- Fm-3m KF(100) on Cmc21 Gd3GaO6(110): r2SCAN+rVV10 work of separation 0.782 J/m², shortest distance across 2.31 Å, interface dipole -1.10 eV
- InPt5Te2 (#139), partner: SrTiO3(001): r2SCAN+rVV10 work of adhesion to SrTiO3(001) by r2SCAN+rVV10 0.48 J/m²
- ZnO (10-10)/hexagonal MoTe2 (0001) junction: r2SCAN+rVV10 with HSE06 band edges valence offset (film less substrate) -1.60 eV, conduction offset (film less substrate) -0.282 eV
- Fm-3m MgO(100) on 6H SiC(10-10): r2SCAN+rVV10 with HSE06 band edges valence offset (film less substrate) -1.36 eV, conduction offset (film less substrate) 2.42 eV
- B6Mn5 (#65): r2SCAN meta-GGA largest atomic moment 2.43 μB, magnetisation 1.46 T, size of the spin polarisation at Fermi level 23 %, lead of parallel spins over the best other order 8 meV per magnetic atom
- DyNi2Si (#62): r2SCAN meta-GGA formation energy -0.74 eV per atom
- CuBS2 (I-42d): r2SCAN meta-GGA shear modulus 69 GPa, Young's modulus 175 GPa
- Hf8CoSi3 (P422), partner: Cu(111), face: (1 1 0): a learned potential, on a structure that it relaxed and DFT didn't work of adhesion to Cu(111) by a learned potential, on a structure that it relaxed and DFT didn't 3.53 J/m²
- SrS (100) on TmNiSb (110): r2SCAN+rVV10 work of separation 0.849 J/m², shortest distance across 2.77 Å, interface dipole -1.12 eV
- In0.125Ga0.875As0.125Sb0.875/AlAs0.1875Sb0.8125 on GaSb(001): HSE06 with spin–orbit coupling electron barrier from the first layer into the second 0.534 eV, hole barrier from the first layer into the second 0.503 eV, calculated first layer's gap 0.404 eV, calculated second layer's gap 1.44 eV
- Cr (110) bonded to Al-terminated Nb2AlC (0001): r2SCAN+rVV10 work of separation 3.77 J/m², work of adhesion (at most twice the metal's surface energy) 3.77 J/m², contact angle 78.2 degrees, spacing 2.15 Å
- GaSb/InxAl1−xAs (x = 0.0625) heterostructure, strained to In0.5625Ga0.4375As (001): HSE06 with spin–orbit coupling electron barrier from the first layer into the second -0.245 eV, hole barrier from the first layer into the second 1.23 eV, calculated first layer's gap 0.655 eV, calculated second layer's gap 1.64 eV
- Ge9LiRb3 (#75): r2SCAN meta-GGA net magnetic moment 0.00 μB per atom
- Nb (100)/MgO (100) interface: r2SCAN+rVV10 with HSE06 band edges (remark: this method failed a lab check: a barrier's change between two metals on one substrate) electron barrier 2.05 eV, hole barrier 4.64 eV
- Ru (0001) bonded to N-terminated ε-TaN-structured TaN (11−21): r2SCAN+rVV10 work of separation 3.43 J/m², work of adhesion (at most twice the metal's surface energy) 3.43 J/m², contact angle 86.8 degrees, spacing 1.29 Å
- ScRh4Si2 (Pnma), (210) surface: r2SCAN meta-GGA work function 3.93 eV